Calculations on BiPd₅As (P4/mmm, No. 123) with r2SCAN meta-GGA yield a shear modulus of 25.0 GPa, a Young's modulus of 70.8 GPa, a Poisson ratio of 0.42, a density of 11.4 g/cm³, a hydrostatic bulk modulus of 140 GPa and a universal anisotropy index of 0.72.
With r2SCAN meta-GGA, we obtain for GaY₄SbS₉ (Aea2, No. 41) a density of 4.19 g/cm³. When GaY4SbS9 (orthorhombic) is measured, the density is 4.269 g/cm³ (X-ray density).
Calculations on Ba3Sn2 (P43212) with r²SCAN + spin-orbit coupling yield a valence spin splitting of 17 meV and a conduction spin splitting of 18 meV.
With r2SCAN meta-GGA, we obtain for Na4ThW4O16 (I41/a) an electron mass (in the ab plane) of 4.9 m_e and an electron mass (along c) of 12 m_e.
Calculations on K2PbHgBr6 (R3) with r²SCAN+rVV10 yield a hole mass (in the ab plane) of 0.81 m_e and a hole mass (along c) of 0.76 m_e.
Calculations on Ru₅NbSc₂B₂ (P4/mbm, No. 127) with r2SCAN meta-GGA yield a reflectance (450 nm) of 54 %, a reflectance (550 nm) of 53 %, a reflectance (633 nm) of 48 % and a reflectance (650 nm) of 47 %.
Calculations on Ba5InGa2 (I4/mcm) with r2SCAN meta-GGA yield a magnetisation of 0.023 T and a spin polarisation at Fermi level of 74 %.
With r2SCAN meta-GGA, we obtain for Pb₂LiNa₃O₆ (C2/m, No. 12) a mean Bader basin volume (Na) of 8.0 Å³, a mean Bader basin volume (Li) of 3.4 Å³, a mean Bader basin volume (Pb) of 13.9 Å³ and a mean Bader basin volume (O) of 15.7 Å³.
With r²SCAN+rVV10, we obtain for UCr₂K₃Te₆ (C2/m, No. 12) a site moments (Cr) of 3.41 μB and a site moments (U) of 2.51 μB.
Calculations on MoTaB₂ (Amm2, No. 38) with r2SCAN meta-GGA yield a mean Bader charge (Ta) of 1.33 e, a mean Bader charge (Mo) of 0.56 e and a mean Bader charge (B) of -0.95 e.
With r2SCAN meta-GGA, we obtain for Ta₄CaN₆ (Cmcm, No. 63) a unscreened plasma energy of free electrons of 2.83 eV, a least unscreened plasma energy over polarisations of 0.89 eV, a lowest plasmon of 15.38 eV, a plasmonic quality −ε1/ε2 at 633 nm of 0.01, a sunlight absorbed by an opaque piece of 51 % and a daylight through a 10 nm film of 34 %.
Calculations on Pr₃Si₂O₈Cl (C2/c, No. 15) with r2SCAN meta-GGA yield a bulk over shear modulus of 2.23, a longitudinal sound speed of 5.89 km/s, a transverse sound speed of 3.12 km/s, a mean sound speed of 3.49 km/s, a Debye temperature of 426 K and a minimum lattice thermal conductivity of 1.1 W/(m K).
Calculations on L12 trititanium aluminide with r2SCAN meta-GGA yield a mean Bader charge (Ti) of 0.45 e and a mean Bader charge (Al) of -1.36 e.
Calculations on nickel monoboride (I4₁/amd, No. 141) with r2SCAN meta-GGA yield a shear modulus of 114 GPa, a Young's modulus of 301 GPa, a Poisson ratio of 0.32, a density of 7.30 g/cm³, a hydrostatic bulk modulus of 276 GPa and a universal anisotropy index of 0.12. In the lab, NiB (CrB type, Cmcm) shows a density of 7.13 g/cm³.
Calculations on ErSeI (Pmmn) with r²SCAN+rVV10 yield a hole mass (along a) of 0.69 m_e, a hole mass (along b) of 0.74 m_e and a hole mass (along c) of 0.98 m_e.
With HSE06 hybrid DFT, we obtain for Si₂Se (Cmcm, No. 63) a mean electron mass of 0.32 electron masses.
Calculations on Sn₂AgBaS₄ (Cmcm, No. 63) with r²SCAN+rVV10 yield an energy of formation of -0.9 eV per atom.
With r2SCAN meta-GGA, we obtain for ScTa5C5 (C2/m) an elastic constant (C44) of 158 GPa, an elastic constant (C55) of 195 GPa, an elastic constant (C66) of 149 GPa, an elastic constant (C15) of -25.3 GPa, an elastic constant (C25) of 1.9 GPa and an elastic constant (C35) of 28.4 GPa.
With r²SCAN+rVV10, we obtain for Ce₂LiRb₃Se₆ (C2/m, No. 12) a volume of 31 Å³ per atom.
With r2SCAN meta-GGA, we obtain for PdNi₂MnN (P4/mmm, No. 123) a plasma frequency of 4.15 eV, a rms Fermi velocity of 3.70 ×10⁵ m/s, a resistivity times mean free path of 11.4 ×10⁻¹⁶ Ω m², a lowest plasma frequency of 4.04 eV, a highest plasma frequency of 4.35 eV and a resistivity times mean free path along best axis of 10.6 ×10⁻¹⁶ Ω m².
With r2SCAN meta-GGA, we obtain for AlRh₆Ti (P4/mmm, No. 123) a resistivity times mean free path along worst axis of 10.6 ×10⁻¹⁶ Ω m².
With r2SCAN meta-GGA, we obtain for SnZnRh (P4/nmm, No. 129) an interband ε2 (0.5 eV) of 25, an interband ε2 (0.75 eV) of 32, an interband ε2 (1 eV) of 42, an interband ε2 (1.25 eV) of 24, an interband ε2 (1.5 eV) of 11 and an interband ε2 (2 eV) of 6.5.
Calculations on Nb₅LaBa₂O₁₅ (P4/mbm, No. 127) with r2SCAN meta-GGA yield a resistivity times mean free path along worst axis of 88.2 ×10⁻¹⁶ Ω m².
With r²SCAN+rVV10, we obtain for GaGeBr₅ (Cc, No. 9) an energy of formation of -0.7 eV per atom.